Calculated properties

| Crystal | Method | Remark | Result |
|---|---|---|---|
| one Sn atom on free-standing pristine monolayer 1H-NbS2 | rev-vdW-DF2 | not checked against measurements | Eb for penetration through the sheet, from the landing site 5.37 eV |
| one Zn atom on free-standing monolayer 1H-MoS2 with two neighbouring empty S columns | HSE06+rVV10 on r2SCAN+rVV10 geometries | not checked against measurements | Eb for penetration through the sheet, from the landing site 1.81 eV |
| single Co atom on freestanding monolayer 1H-WS2 with a V_W defect | r2SCAN+rVV10 | not checked against measurements; the atom falls into the opening, which then holds it; leaving the opening costs more | Eb for penetration through the sheet, from the landing site 0.00 eV |
| single Fe atom on S-deficient freestanding monolayer 1T-ZrS2, with a closest pair of S atoms removed from the top and bottom surfaces | RPBE on r2SCAN+rVV10 geometries | not checked against measurements; the empty opening is metastable; assumes that the spin changes freely | Eb for penetration through the sheet, from the landing site 1.22 eV |
| single Sn atom on S-deficient freestanding monolayer GaS, one S atom removed from the top surface | rev-vdW-DF2 on r2SCAN+rVV10 geometries | not checked against measurements; from below, a trap on the path costs more to leave; assumes that the spin changes freely | penetration barrier from above, relative to the landing site 2.35 eV; through-sheet diffusion barrier from below, starting at the landing site 1.23 eV |
| Li adatom on free-standing 1L 1H-MoSe2 with a MoSe6 nanopore (one Mo and all six Se bonded to it absent) | r2SCAN+rVV10 | not checked against measurements; the top is a crossing of two electronic states; the empty opening is metastable; assumes that the spin changes freely; leaving the opening costs more; this method shows no barrier at that structure | Eb for penetration through the sheet, from the landing site -0.02 eV |
| one Na atom on free-standing pristine monolayer 1H-WSe2 | RPBE on r2SCAN+rVV10 geometries | not checked against measurements | Eb for penetration through the sheet, from the landing site 6.21 eV |
| one Nb atom on free-standing monolayer 1H-MoS2 with two neighbouring S vacancies in the upper face | rev-vdW-DF2 on r2SCAN+rVV10 geometries | not checked against measurements; from below, a trap on the path costs more to leave | penetration barrier from above, relative to the landing site 3.57 eV; through-sheet diffusion barrier from below, starting at the landing site 0.17 eV |
| single Rh atom on freestanding graphene with an alternating N/O-substituted divacancy of 4 rim atoms | r2SCAN+rVV10 | not checked against measurements; a trap on the path costs more to leave; leaving the opening costs more | Eb for penetration through the sheet, from the landing site 0.01 eV |
| single Au atom on free-standing graphene with a six-atom vacancy (one ring removed) whose 6 edge atoms are each terminated by one H | rev-vdW-DF2 on r2SCAN+rVV10 geometries | not checked against measurements | Eb for penetration through the sheet, from the landing site 1.54 eV |
| Zr adatom on substrate-free graphene with a 5/7-ring tilt grain boundary of misorientation 21.8° | r2SCAN+rVV10 | not checked against measurements | Eb for penetration through the sheet, from the landing site 5.24 eV |
| single Ag atom on freestanding 1H-WS2 monolayer with an S divacancy formed by removing the top and bottom S atoms of one column | r2SCAN+rVV10 | not checked against measurements | Eb for penetration through the sheet, from the landing site 5.05 eV |